Q: What does DFT (PBEsol) give for the band of the bend of SiH bonded to three Si (2 modes per cell) at the reacting site after the step SnH4(g) → SnH3* + H* (at neighbouring atoms of two dimers in one row (bare Si and bare Ge)) on (2×1) reconstruction of clean Si(001) (supercell cross-section 2.4 nm²) (remark: not checked against measurements; the product may have lower forms; rough, from few k-points)?
A: The infrared intensity (per cell, summed over both in-plane directions) is 790 km/mol.

Q: What does rev-vdW-DF2 give for the band of the O-H stretch of hydrogen-bonded OH2 bonded to Y (one mode per cell) at the reacting site before the step Y-O-H* + HfCl4 → Y-O-HfCl3* + HCl (earlier: YCp3 binds at O-H and loses Cp as CpH, then H2O replaces the grafted group's Cp with OH, releasing CpH (twice)) on α-cristobalite SiO₂(101) surface with 4.9 single silanol groups per nm² (supercell cross-section 1.6 nm²) (remark: not checked against measurements; one OH had gained or lost an atom beforehand, which the equation doesn't show)?
A: The infrared intensity (per cell, field normal to the surface) is 140 km/mol.

Q: What does r2SCAN+rVV10 give for the band of the bend of NH bonded to Hf and Si (one mode per cell) at the reacting site after the step N-Hf(NH2)(NEtMe)2* + NH3 → N-Hf(NH2)2(NEtMe)* + HNEtMe (earlier: Hf(NEtMe)4 binds at N-H and loses NEtMe as HNEtMe, then NH3 replaces the grafted group's NEtMe with NH2, releasing HNEtMe) on β-Si3N4(0001) with 6.0 NH2 and 6.0 NH per nm² (1.5 nm² cell) (remark: not checked against measurements; the product may have lower forms)?
A: The infrared intensity (per cell, field normal to the surface) is 100 km/mol.